ordered CdTe0.75Se0.25 (P-43m) was studied in DFT-PBEsol, where its ΔEf equals -0.4 eV/atom.